Calculated properties

Ti2WCu (Fm-3m) | PBEsol | θ_D from elastic constants: 364.7 K
Ru6Zn2SiGe3 (I4mm) | MACE-MPA-0 (machine-learned potential) | θ_D from elastic constants: 410.0 K
Li2CdGeBr6 (R3) | PBEsol | θ_D from elastic constants: 186.2 K
ordered Sn0.25Ge0.125Si0.625 (Pmm2) | PET-OMat-S (machine-learned potential) | θ_D from elastic constants: 377.7 K
NaAl2S3I (Cm) | PBEsol | θ_D from elastic constants: 180.2 K
Mn4Fe2AlPb (I4/mmm) | HSE06 (remark: doubtful) | θ_D from elastic constants: 340.1 K
CsHS3 (P2_1) | PBEsol | θ_D from elastic constants: 143.8 K
Mg4HgZnTe6 (P3m1) | PBEsol | θ_D from elastic constants: 169.3 K
Ba2In2O5 (C2/m) | PBEsol | θ_D from elastic constants: 312.9 K
NiNbTe (P3m1) | rVV10 | θ_D from elastic constants: 219.6 K
ordered Sn0.5Ge0.25Si0.25 (Pmm2) | PET-OMat-S (machine-learned potential) | θ_D from elastic constants: 260.6 K
V2AlC (R3m) | PBEsol | θ_D from elastic constants: 763.5 K [experiment: V2AlC (211 MAX phase, P63/mmc): Debye temperature = 681 K (calorimetric)]
YRhC2 (Amm2) | HSE06 | θ_D from elastic constants: 478.9 K
Rh5Pb3 (Cmmm) | PBEsol | θ_D from elastic constants: 272.2 K
KGaO2 (I-42d) | PBEsol | θ_D from elastic constants: 364.7 K
ordered Rb0.5K0.5H (R3m) | PBEsol | θ_D from elastic constants: 229.9 K
HfZr2Pt3Ga3 (Amm2) | PBEsol | θ_D from elastic constants: 318.6 K
Ba2CaSe3 (P-3m1) | LDA | θ_D from elastic constants: 245.1 K
Ta2CrMn2Co (C2/m) | r2SCAN | θ_D from elastic constants: 414.5 K
ordered InP0.6As0.4 (Imm2) | PET-OMAD-S (machine-learned potential) | θ_D from elastic constants: 264.1 K
BaCuGa2 (R-3m) | PBEsol | θ_D from elastic constants: 248.2 K
MgCdSSe (Pmm2) | r2SCAN | θ_D from elastic constants: 238.0 K
AgNiTe2 (R-3m) | PBEsol | θ_D from elastic constants: 210.1 K
WPt (Pmma) | MACE-MPA-0 (machine-learned potential) | θ_D from elastic constants: 345.8 K
MgNi2O3 (C2/m) | r2SCAN | θ_D from elastic constants: 701.8 K
BaAgN2 (P4/mmm) | PBEsol | θ_D from elastic constants: 269.3 K
Ga2AlN2As (P3m1) | PBEsol | θ_D from elastic constants: 423.6 K
CaCdCu4O6 (Pmm2) | PBEsol | θ_D from elastic constants: 319.3 K
Mo2RhNi (P4/mmm) | r2SCAN | θ_D from elastic constants: 467.0 K
InAlBAs3 (Cm) | PET-MAD-S 1.6 (machine-learned potential) | θ_D from elastic constants: 366.2 K
Mg2HfIn (P4/mmm) | SOGGA11 | θ_D from elastic constants: 290.7 K
AlGa2NAs2 (Imm2) | PET-MAD-S 1.6 (machine-learned potential) | θ_D from elastic constants: 408.1 K